First-principles data

gaseous GeCl3(OEt), name: trichloro(ethoxy)germane / ωB97X-D3(BJ) / shortest center-to-ligand Ge-Cl distance 2.104 Å / maximum centre-to-ligand Ge–Cl distance 2.120 Å / distance between the germanium and oxygen atoms 1.739 Å / θ_min(Cl–Ge–Cl) 108 ° / largest chlorine–germanium–chlorine bond angle 110 ° / minimum Cl-Ge-O angle 107 °
amorphous Ta2O5 with 4.7 OH per nm², reaction O-H* + HfCl4 → O-HfCl3* + HCl at a full inhibitor layer of acetylacetone (enol) (bound by Hacac + OH* → C5H7O2* + H2O; 3.1 per nm²), less one molecule per cell,, 1.27 nm² cell, gas at 10 Pa / transition-state theory on optB88-vdW//r²SCAN+rVV10 (remark: not checked against measurements; from a constrained structure, not a true saddle; one patch of a glass that a learned potential made; the slab has a lower form; with estimated vibrations) / Arrhenius activation energy of the surface reaction starting from the adsorbed state at 250 °C 0.72 eV / log10 of the surface reaction rate constant relative to the adsorbed state, k in s⁻¹, T = 250 °C 6.1 / common logarithm of the rate coefficient for the reverse process (per second) at 250 °C 12.0 / log10 of the reactive sticking coefficient at 250 °C 0.0
amorphous indium gallium oxide (In:Ga = 1:1 in atomic ratio) with interstitial hydrogen / HISS (remark: a learned potential made the glass; not checked against measurements) / standard deviation over sites of the lowest single-hop barrier for proton transfer to another O, charge +1 0.31 eV
ZnF2 (110) surface, reaction Zn* + F* + Hhfac(g) → Zn(hfac)* + HF(g) at a top Zn atom (originally bonded to 5 F), 1.65 nm² supercell / r²SCAN+rVV10 (remark: not checked against measurements) / energy change on ligand uptake -0.64 eV
freestanding corundum-type Al2O3 (α phase, R-3c) nanosheet with (11-20) faces and a thickness of 6 cation layers, reference cell for hkl: 4.8 × 4.8 × 13.0 Å, adsorbate loading per face: 4 H2O per 36 Å² / one-shot HSE06 on r²SCAN+rVV10 orbitals and geometries (remark: not checked against measurements; some molecules are loosely bound and turn easily; sensitive to the arrangement of H; the k-mesh can miss a band edge) / IP (surface with the higher vacuum level) 7.40 eV / IP (surface with the lower vacuum level) 6.87 eV / electron affinity (E_vac − EC), higher-E_vac face 1.32 eV / lower-vacuum-level-side electron affinity 0.80 eV / theoretical electronic band gap (counting any surface states) 6.07 eV
amorphous HfO2 with 6.7 OH per nm², reaction AlMe2(OiPr) → AlMe(OiPr)* + Me* (AlMe2(OiPr) = isopropoxodimethylaluminium), 1.19 nm² cell, gas at 10 Pa / transition-state theory on r²SCAN+rVV10 (remark: this method missed its lab check on sticking probabilities; includes a rearrangement of the surface; one patch of a glass that a learned potential made; the product can fall back, so it assumes a further step that takes 1 s; with estimated vibrations) / log10 of net reaction events per site per second at 150 °C, disregarding competing reactions -4.4 / log10 of net reaction events per site per second at 250 °C, disregarding competing reactions -3.6 / log10 of net reaction events per site per second at 350 °C, disregarding competing reactions -3.0 / log10 of net reaction events per site per second at 450 °C, disregarding competing reactions -2.7
N on C's site with added H near the interface of SiO2 on 4H-SiC(11-20), 4H-SiC side, 2.4 Å from interface no. 1 / HISS (remark: one site in one model; the passivant doesn't stay bonded at the defect; its depth differs with its charge; not checked against measurements) / E_bind relative to an isolated H atom (Fermi energy at the 4H-SiC VBM, positive for exothermic binding) 2.49 eV
reaction RhF6(g) + (CH3)3CNH2(g) → Rh(s) + CH3CCH(g) + HCN(g) + 6 HF(g) / ωB97M-V with measured sublimation enthalpies (remark: this method missed its lab check) / reaction enthalpy ΔH at T = 298 K -5.72 eV
*CHCHC(C)O → *CCHC(C)O + *H over Mo(321) / rev-vdW-DF2 / length of the breaking C-H bond in the transition state 1.55 Å / transition-state imaginary-mode wavenumber with immobile slab atoms, sign dropped 1073 cm⁻¹ / net QTAIM charge on the adsorbate in the transition state -2.47 e / zero-point energy correction to the forward activation energy -0.11 eV
Σ29 (423)[11-2] symmetric tilt grain boundary in L12 Al3Sc / RPBE (remark: not checked against measurements) / grain boundary energy 0.880 J m⁻²
gaseous CuCl(SMe2), name: chloro(dimethyl sulfide)copper / ωB97M-V//ωB97X-D3(BJ) / C 2p AO contribution to the excess-electron MO (rearranged anion) 34 % / S 3p AO contribution to the excess-electron MO (rearranged anion) 26 % / Cu 3d AO contribution to the excess-electron MO (rearranged anion) 25 % / Cl 3p AO contribution to the excess-electron MO (rearranged anion) 8 % / RMS radius of the excess-electron orbital in the rearranged anion 2.0 Å
V_O near the a-Al2O3/β-Ga2O3(-201) interface, 1.1 Å into the amorphous Al2O3 from interface 1, total charge +2, reaction: H in the O vacancy + H on a nearby anion → the vacancy + H2 / HISS + transition-state theory with a kT/h prefactor (remark: one path at one site in one model; the products have a lower arrangement; not checked against measurements) / zero-point-corrected log10 of the reverse reaction rate in s⁻¹ at 125 °C 10.0 / zero-point-corrected log10 of the reverse reaction rate in s⁻¹ at 400 °C 11.4
anatase TiO2(001) hydroxylated to 4.7 terminal OH groups/nm², N atom (in NH4, which has no bond to the surface; bonded to 4 H; donating 3 H bonds to O) of reacted NH3 (turned into NH4 (with H from the slab, with no bond to the surface)), coverage 0.78 × 10¹⁴ cm⁻² / r²SCAN on r²SCAN+rVV10 geometries (remark: the real surface's full reconstruction is left out; other products may be lower) / Bader effective charge of nitrogen in the ground state -1.30 e / final-state Bader charge of N, including the core-hole charge -1.35 e / adsorbate Bader electron gain in the core-hole state (overstates charge transfer) 0.21
β-Ga2O3 (space group C2/m), Pt migration by the interstitial mechanism, path: the lowest for long-range travel along one line, charge +2 / DFT (r2SCAN) (remark: not checked against measurements) / migration energy barrier 1.17 eV
4H-SiC, hydrogen-boron pair (H(i)–B(C)), 4H polytype, charge 0, Cs symmetry, local vibrational mode: the 2nd highest of 2, a bend or wag of H across its bond to B / DFT (r2SCAN) / fraction of the mode's kinetic energy localized on the defect's H atom 0.95 / angle of the mode eigenvector to the crystallographic c axis at the defect's hydrogen atom 36 °
adsorbate layer of CH3O on Si-terminated C54-type TiSi2(111), supercell area of 1.36 nm² / rev-vdW-DF2 (remark: the surface itself rearranges; at best metastable in rev-vdW-DF2; may be far too high, as forms that rebuild the surface were set aside) / electron work function at a surface coverage of 12.5 nm⁻² 2.80 eV / layer-averaged Bader charge of the adsorbates at a surface density of 12.5 nm⁻² -0.82 e / electron work function at a surface coverage of 13.2 nm⁻² 2.57 eV / layer-averaged Bader charge of the adsorbates at a surface density of 13.2 nm⁻² -0.78 e
N_O defect in a-Ga-Zn-O (Ga/Zn = 5/1), O site, originally CN = 3 with r(O–Ga) = 1.83, 1.86, 1.93 Å / DFT (r2SCAN) (remark: a learned potential made the glass; not checked against measurements, and a related check on crystals missed; a single hole may be bound too weakly; one site in one model) / trap depth Ec − Et (0/1+) 1.47 eV / trap level Et − Ev (0/1+) 0.69 eV
TiN (100), bare, reaction [C5H4N]* + Hf(NMe2)4 → NMe2* + [C5H4N]Hf(NMe2)3* (Hf(NMe2)4 = tetrakis(dimethylamido)hafnium) at a full inhibitor layer of pyridine (bound by pyridine → C5H4N* + ½ H2; 4.5 per nm²), surface cell area 1.78 nm², p = 10 Pa / transition-state theory on rev-vdW-DF2//r²SCAN+rVV10 (remark: not checked against measurements; from a constrained structure, not a true saddle; with estimated vibrations) / Arrhenius activation energy of the surface reaction starting from the adsorbed state at 250 °C 5.90 eV / log10 of the surface reaction rate constant relative to the adsorbed state, k in s⁻¹, T = 250 °C -49.0 / log10 of the reactive sticking coefficient at 250 °C -63.7
the gas-phase ion-pair formation e⁻ + SbO2 → SbO⁺ + O⁻ + e⁻ / CCSD(T)//ωB97X-D3(BJ) (remark: not checked against measurements) / Eth (thermochemical, 0 K) 9.58 eV
gaseous LaCl3(OH2), name: aquatrichlorolanthanum / ωB97M-V//ωB97X-D3(BJ) (remark: not checked against measurements) / vertical IE 10.94 eV / adiabatic IE 9.78 eV / vertical electron affinity 0.45 eV / EA_ad 0.84 eV / vertical electron detachment energy of the anion 1.31 eV
amorphous In-Zn oxide (In:Zn = 2:1), Zn atom (bonded to 4 O; 2.98 Å from the defect) at an O vacancy holding two H (charge +2; as one H on metal and a hydroxyl; the missing O was bonded to 4 In; nearest metals In at 2.1 Å, In at 2.2 Å, In at 2.7 Å, In at 3.1 Å and In at 3.5 Å) / DFT (r2SCAN) (remark: not checked against measurements; a learned potential made the glass; without the cell's charged background, about 0.2 eV higher per unit of positive charge; with the core hole its sign may differ) / initial-state Zn 1s binding energy relative to the average for zinc in the defect-free film 0.06 eV / change in the atom's initial-state Zn 1s binding energy on introducing the defect 0.26 eV
gas-phase reaction PH → P + H / a collision-limit estimate on r²SCAN-D4//PBE0-D3(BJ) (remark: not checked against measurements) / common logarithm of an upper bound on the high-pressure-limit rate constant in s⁻¹ at 200 °C -18.8 / common logarithm of an upper bound on the high-pressure-limit rate constant in s⁻¹ at 300 °C -12.9 / common logarithm of an upper bound on the high-pressure-limit rate constant in s⁻¹ at 400 °C -8.8
pristine am-InGaZnO4 surface, C atom (bonded to F and 2 C, and to Zn of the surface) of intact adsorbed hexafluorobutadiene, coverage 0.86 × 10¹⁴ cm⁻² / r²SCAN on r²SCAN+rVV10 geometries (remark: one small patch, and a learned potential made the glass; a bond of the surface opens) / Bader effective charge of carbon in the ground state 0.20 e / final-state Bader charge of C, including the core-hole charge -0.51 e / adsorbate Bader electron gain in the core-hole state (overstates charge transfer) 0.54
anatase TiO2 supercell of 8 formula units with 1 Ga and 1 P substituting for Ti, lowest-energy configuration found, zero stress, space group P1, axes of the ideal anatase cell with a ≤ b / DFT (LDA) (remark: the same calculation in PBEsol on the r2SCAN+rVV10 structure missed its lab check) / ion-clamped dielectric constant in the a direction 6.07 / high-frequency dielectric constant along b 5.63 / ε∞ (E ∥ c) 4.87